First-principles data

Formula; Space group; System; Functional; Remark; Result
Al2O3; R-3c, no. 167; corundum lattice, sheared along [2-1-10] on the (0001) plane, remaining stresses kept at zero; GGA-PBEsol; the same calculation in r2SCAN missed its lab check; theoretical shear strength at the first true-stress peak 18.8 GPa
GaAs; F-43m, no. 216; under (001)[110] shear, all other stress components relaxed; HSE06 on r2SCAN geometries; the same calculation in r2SCAN missed its lab check; estimated ideal shear strength (ISS) at the peak strain from r2SCAN 11.7 GPa
AlN; P63mc, no. 186; periodically ordered alloy containing 1 B_Al per 6 Al lattice sites, B4 parent lattice, cell formula Al5BN6, cell symmetry P31m, total charge 0, shear plane (10-10), shear direction [-12-10], all other stresses zero; GGA-PBEsol; "not checked against measurements; earlier instabilities weren't tested"; "theoretical shear strength at the first true-stress peak 18.6 GPa; critical engineering shear strain at the stress peak 21 %; ideal shear strength change (τ_alloy − τ_host)/τ_host 11.1 %"
W; Im-3m, no. 229; (112)[-1-11] shear at a constant hydrostatic pressure of 4 GPa, other stress components relaxed, stress and strain relative to the hydrostatic state; r²SCAN; not checked against measurements; "theoretical shear strength at the first true-stress peak 19.6 GPa; critical engineering shear strain at the stress peak 17.5 %"
SiC; P63mc; 4H polytype, in shear on (11-22) along [11-2-3], other stresses relaxed; r²SCAN; this method missed its lab check; "theoretical shear strength at the first true-stress peak 58.1 GPa; normalized ideal shear strength τ_max/G 0.304"
ZnO; P63mc; wurtzite structure, in shear on (11-22) along [11-2-3], other stresses relaxed; HSE06 on r2SCAN geometries; the same calculation in r2SCAN missed its lab check; estimated ideal shear strength (ISS) at the peak strain from r2SCAN 6.29 GPa
Ru; P63/mmc, no. 194; under (11-22)[11-2-3] shear, all other stress components relaxed; r²SCAN; this method missed its lab check; "theoretical shear strength at the first true-stress peak 23.8 GPa; normalized ideal shear strength τ_max/G 0.108"
GaN; P63mc, no. 186; periodically ordered alloy containing 1 Al_Ga per 4 Ga lattice sites, wurtzite-derived Ga3AlN4 cell in P3m1, no net charge, (0001) planes fully occupied by aluminum, shear loading along [-12-10] on (10-10), relaxed so that only the applied shear stress remains; HSE06 on r2SCAN geometries; "not checked against measurements; earlier instabilities weren't tested"; estimated ideal shear strength (ISS) at the peak strain from r2SCAN 20.7 GPa